DFT results

* rammelsbergite (NiAs2) (Pnnm), (001) surface, 8.9 Å film: r2SCAN meta-GGA DOS within ~0.2 eV of EF 0.468 states/eV per atom
* delta-HfN: DFT (PBEsol) DOS within ~0.2 eV of EF 0.312 states/eV per atom, average band velocity magnitude at EF 10.68 10⁵ m/s